formula & system & method & remark & result \\
\hline
gaseous MgCpPh & name: (cyclopentadienyl)(phenyl)magnesium & G0W0@ωB97X-D3(BJ)//ωB97X-D3(BJ) & not checked against measurements & binding energy of the occupied level numbered 2 from the HOMO, degenerate sets counted once 9.1 eV; binding energy of the occupied level numbered 3 from the HOMO, degenerate sets counted once 9.1 eV; binding energy of the occupied level numbered 4 from the HOMO, degenerate sets counted once 11.6 eV; binding energy of the occupied level numbered 5 from the HOMO, degenerate sets counted once 12.0 eV; binding energy of the occupied level numbered 6 from the HOMO, degenerate sets counted once 13.0 eV; binding energy of the occupied level numbered 7 from the HOMO, degenerate sets counted once 13.3 eV \\
gaseous SnH3(vinyl) & name: trihydrido(vinyl)tin & G0W0@ωB97X-D3(BJ)//ωB97X-D3(BJ) & not checked against measurements & binding energy of the occupied level numbered 2 from the HOMO, degenerate sets counted once 10.9 eV; binding energy of the occupied level numbered 3 from the HOMO, degenerate sets counted once 11.8 eV; binding energy of the occupied level numbered 4 from the HOMO, degenerate sets counted once 14.2 eV; binding energy of the occupied level numbered 5 from the HOMO, degenerate sets counted once 15.6 eV; binding energy of the occupied level numbered 6 from the HOMO, degenerate sets counted once 17.1 eV; binding energy of the occupied level numbered 7 from the HOMO, degenerate sets counted once 19.2 eV \\
gaseous TeI2 & name: tellurium diiodide & G0W0@ωB97X-D3(BJ)//ωB97X-D3(BJ) & not checked against measurements & binding energy of the occupied level numbered 2 from the HOMO, degenerate sets counted once 9.8 eV; binding energy of the occupied level numbered 3 from the HOMO, degenerate sets counted once 10.1 eV; binding energy of the occupied level numbered 4 from the HOMO, degenerate sets counted once 11.2 eV; binding energy of the occupied level numbered 5 from the HOMO, degenerate sets counted once 11.8 eV; binding energy of the occupied level numbered 6 from the HOMO, degenerate sets counted once 12.4 eV; binding energy of the occupied level numbered 7 from the HOMO, degenerate sets counted once 18.6 eV \\
gaseous SnH3(CF3) & name: trihydrido(trifluoromethyl)tin & G0W0@ωB97X-D3(BJ)//ωB97X-D3(BJ) & not checked against measurements & binding energy of the occupied level numbered 2 from the HOMO, degenerate sets counted once 12.6 eV; binding energy of the occupied level numbered 3 from the HOMO, degenerate sets counted once 15.0 eV; binding energy of the occupied level numbered 4 from the HOMO, degenerate sets counted once 15.6 eV; binding energy of the occupied level numbered 5 from the HOMO, degenerate sets counted once 16.6 eV; binding energy of the occupied level numbered 6 from the HOMO, degenerate sets counted once 17.1 eV; binding energy of the occupied level numbered 7 from the HOMO, degenerate sets counted once 19.6 eV \\
gaseous InCl2(NiPr2) & name: dichloro(diisopropylamido)indium & G0W0@ωB97X-D3(BJ)//ωB97X-D3(BJ) & not checked against measurements & binding energy of the occupied level numbered 2 from the HOMO, degenerate sets counted once 10.9 eV; binding energy of the occupied level numbered 3 from the HOMO, degenerate sets counted once 11.2 eV; binding energy of the occupied level numbered 4 from the HOMO, degenerate sets counted once 11.4 eV; binding energy of the occupied level numbered 5 from the HOMO, degenerate sets counted once 11.7 eV; binding energy of the occupied level numbered 6 from the HOMO, degenerate sets counted once 11.9 eV; binding energy of the occupied level numbered 7 from the HOMO, degenerate sets counted once 12.0 eV \\
gaseous AlCl(OH2) & name: aquachloroaluminium & G0W0@ωB97X-D3(BJ)//ωB97X-D3(BJ) & not checked against measurements & binding energy of the occupied level numbered 2 from the HOMO, degenerate sets counted once 11.4 eV; binding energy of the occupied level numbered 3 from the HOMO, degenerate sets counted once 11.4 eV; binding energy of the occupied level numbered 4 from the HOMO, degenerate sets counted once 13.1 eV; binding energy of the occupied level numbered 5 from the HOMO, degenerate sets counted once 14.3 eV; binding energy of the occupied level numbered 6 from the HOMO, degenerate sets counted once 16.4 eV; binding energy of the occupied level numbered 7 from the HOMO, degenerate sets counted once 20.2 eV \\
gaseous PbH4 & name: lead tetrahydride & G0W0@ωB97X-D3(BJ)//ωB97X-D3(BJ) & not checked against measurements & binding energy of the occupied level numbered 2 from the HOMO, degenerate sets counted once 18.3 eV \\